r2SCAN run on monoclinic Ba2 Np1 O6 Zr1 [C2/m] finished: computed minimum direct band gap = 1.76 eV, computed Eg (with SOC) = 1.68 eV